InNO3 [#160] / GGA-PBE / bulk modulus B_0: 16 GPa
fluorite-type Ga2Pt / GGA-PBE / bulk modulus B_0: 111 GPa